With r2SCAN with semicore states, we obtain for a Zn atom (bonded to 4 O at 1.90 to 2.30 Å) in a-InGaZnO4 (low density, 5.24 g/cc) (pristine, quenched model 6) (remark: such values missed their lab check; a learned potential made the glass) a ⁶⁷Zn quadrupole coupling constant (C_Q) of 38.5 MHz.